Simulation summary

Q: What does vdW-DF2 give for benzene adsorbed on bare Rh(111) (molecular adsorbate, areal density 1.01 nm⁻²)?
A: The closest bonding distance of adsorbate C to surface Rh is 2.30 Å.